* a-InGaZnO4 obtained at a quenching rate of 270 K ps⁻¹, O atom (bonded to 1 In, 1 Ga and 2 Zn; to 1 Ga and 2 Zn without the defect; 2.69 Å from the defect) at interstitial H (charge -1; as H on metal; nearest metals Zn at 1.6 Å, In at 1.9 Å, Zn at 2.9 Å, In at 3.1 Å and Ga at 3.2 Å): HSE06 on r²SCAN geometries (remark: such values missed their lab check; a learned potential made the glass; usually not the lowest form at this charge) ¹⁷O C_Q -4.46 MHz